Computed values

NZr<sub>3</sub> (No. 182) by r2SCAN => bulk modulus 142 GPa